Calculated properties

formula & space group & method & result \\
\hline
monoclinic K$_4$SiCN$_4$ & #12 & r2SCAN & cell volume per atom 20.0 Å3/atom \\
Rh2NiGe & P4/mmm & HSE06 & calculated bandgap energy 0.00 eV \\